- Hf3PTe3 in P21/m, (010) surface, 5.7 Å film: HSE06 hybrid DFT (remark: doubtful: it includes the strain energy of another functional's geometry) surface energy σ 0.99 J m-2